Crystal; Case; Method; Remark; Stable charge with the Fermi level at the VBM of Al0.25Ga0.75N [e]; Stable charge with the Fermi level at the CBM of Al0.25Ga0.75N [e]
an N vacancy near the interface of Si3N4 on the polar faces of Al0.25Ga0.75N; 1.4 Å into the Al0.25Ga0.75N from interface 1, the metal face, (0001), of Al0.25Ga0.75N against Si3N4, at a site bonded to 4 Ga; r²SCAN; "one site in one model; shallow levels aren't counted"; 3; 0.00